r2SCAN gives Ca₄GeIn (C2/c) an interband contribution to ε2 at 0.5 eV of 19, an interband contribution to ε2 at 0.75 eV of 39, an interband contribution to ε2 at 1 eV of 31, an interband contribution to ε2 at 1.25 eV of 26, an interband contribution to ε2 at 1.5 eV of 22 and an interband contribution to ε2 at 2 eV of 13.
r²SCAN+U+rVV10 gives CeCl₈Na₂Ti (P2/m) an electron m* at 3° relative to the c axis of 8.6 mₑ, a me* at 3° from the (100) plane normal of 30 mₑ and an effective electron mass in the b direction of 32 mₑ.
r²SCAN+rVV10 predicts that AgBi2Se4 (C2/m) has a σ_abs/V for a small spherical nanoparticle in water at λ = 400–700 nm of 6.5 μm²/μm³ and a σ_abs/V for a small spherical nanoparticle in water at λ = 700–1350 nm of 5.6 μm²/μm³.
r2SCAN gives H₆Mg₂Na₂Ni (Pnma) a conduction-band effective mass along a of 0.41 mₑ, an effective electron mass in the b direction of 0.62 mₑ and an electron effective mass along the c axis of 1.2 mₑ.
r²SCAN+U predicts that K4Mn2O7 (C2/m) has an average Bader charge of K of 0.87 e, an average Bader charge of Mn of 1.96 e and an average Bader charge of O of -1.06 e.
r2SCAN gives B₂BaRh₃ (P6/mmm) a plasma energy of 3.69 eV, a r.m.s. Fermi speed of 5.11 ×10⁵ m/s, an electrical resistivity times electron MFP of 20.0 ×10⁻¹⁶ Ω m², a lowest free-carrier plasma energy of 3.21 eV, an ωp,max of 4.49 eV and a figure of merit ρλ along the optimal transport axis of 14.0 ×10⁻¹⁶ Ω m².
r²SCAN+rVV10 shifted to the HSE06 gap gives CeHICl (P63mc) a direct absorption onset at α = 1 μm⁻¹ of 4.12 eV, a computed optical absorption onset relative to Eg of 0.01 eV, a direct absorption onset at α = 10 μm⁻¹ of 6.31 eV, a direct absorption coefficient at 589 nm of 0.00 per μm and a maximum theoretical PV efficiency for a 0.5-micrometer-thick absorber (direct absorption only) of 0.0 %.
r2SCAN predicts that AcPt₂Sr (Amm2) has an average Bader charge of Sr of 1.35 e, an average Bader charge of Ac of 1.66 e and an average Bader charge of Pt of -1.50 e.
r²SCAN+rVV10 gives K₃Pu₃S₈Sb (R3̄m) a Pu spin moment magnitude (with SOC) of 4.32 μB and a total spin moment (SOC included) of 13.55 μB per formula unit.
r²SCAN+U gives F₉Mn₂Tl₃V (P3̄m1) a VBM offset between the two spin channels of 2.15 eV and an absolute difference between majority- and minority-spin CBM energies of 0.06 eV.
r2SCAN gives NSc₄Sn₂ (I4/mmm) a total spin moment (SOC included) of 0.53 μB per formula unit.
r²SCAN+U predicts that BaMg₃₀NiO₃₂ (P4/mmm) has a m*h,∥c of 2.0 mₑ.